[HSE06] In3NSb2 in Cm, #8 (remark: doubtful: the cells may differ in a second way, such as a distortion that only some of them made, so their differences needn't come from the stated change): density of states within about 0.2 eV of the Fermi energy = 0.287 states/eV per atom